{"formula": "Ge", "sg": "Fd-3m", "case": "interstitial Na at the 90° Shockley partial, Burgers vector 1/6⟨112⟩, line along ⟨110⟩, glide plane (111), core structure: glide set, with the double-period reconstruction, one defect per 16.1 Å of line", "xc": "r²SCAN", "shortest interatomic distance to Na at the core in charge state +1 [Å]": 2.80, "Löwdin charge on Na at the dislocation core in charge state +1 [e]": 0.76, "distance r from the core center, most stable site, charge state +1 [Å]": 1.9, "excess Voronoi volume, in the undecorated dislocation core, of the lowest-energy site for defect charge +1 [%]": 3.8}
{"formula": "TeZn", "sg": "F-43m", "case": "Na_Zn at the Zn core of the 30° Shockley partial dislocation, Burgers vector 1/6⟨112⟩, line along ⟨110⟩, glide plane (111), core structure: glide set, unreconstructed, one defect per 17.3 Å of line", "xc": "r²SCAN", "shortest interatomic distance to Na at the core in charge state -1 [Å]": 2.93, "Löwdin charge on Na at the dislocation core in charge state -1 [e]": 0.59, "distance r from the core center, most stable site, charge state -1 [Å]": 0.4, "excess Voronoi volume, in the undecorated dislocation core, of the lowest-energy site for defect charge -1 [%]": 14.9}
{"formula": "CSi", "sg": "P63mc", "case": "Na_i at the Si-terminated core of the 90° Shockley partial of a basal-plane dislocation, 4H polytype, Burgers vector 1/3⟨1-100⟩, line along ⟨11-20⟩, glide plane (0001), core structure: glide set, with the single-period reconstruction, one defect per 12.3 Å of line", "xc": "r²SCAN", "shortest interatomic distance to Na at the core in charge state +1 [Å]": 2.17, "Löwdin charge on Na at the dislocation core in charge state +1 [e]": 0.80, "distance r from the core center, most stable site, charge state +1 [Å]": 2.5, "excess Voronoi volume, in the undecorated dislocation core, of the lowest-energy site for defect charge +1 [%]": 2.8}